Compound, Space group, Method, Result
trigonal TlLaCdBr₆, P-31c, r²SCAN+rVV10, main component Vzz of the EFG tensor at Tl 0.48 ×10²¹ V/m²; thallium electric field gradient (EFG) asymmetry parameter 0.00; main component Vzz of the EFG tensor at La 1.72 ×10²¹ V/m²; lanthanum electric field gradient (EFG) asymmetry parameter 0.00; magnitude of the La quadrupole coupling constant 8.58 MHz; La NQR frequency ν_NQR (highest line) 1.84 MHz
Ba2CaMgAl2F14, C2/c, r2SCAN meta-GGA, main component Vzz of the EFG tensor at Al -0.85 ×10²¹ V/m²; aluminum electric field gradient (EFG) asymmetry parameter 0.42; magnitude of the Al quadrupole coupling constant 3.01 MHz; Al NQR frequency ν_NQR (highest line) 0.875 MHz
Li3PdIn2O6, C2/m, r²SCAN shifted to the HSE06 gap, refractive index n (λ → ∞) 2.15; ε_inf 4.60; index of refraction n for 589 nm light 2.35; long-wavelength birefringence 0.108; optical anisotropy Δn (589 nm) 0.185; direct absorption onset at α = 1 μm⁻¹ 2.07 eV
orthorhombic TlCu₂TaS₄, Ama2, r2SCAN meta-GGA, theoretical density 5.65 g/cc